Calculated properties

Task: estimate the SOGGA result for zirconium tantalum germanide (Zr2Ta3Ge4) (space group No. 14).
Answer: density of states within about 0.4 eV of the Fermi level 0.376 states/eV per atom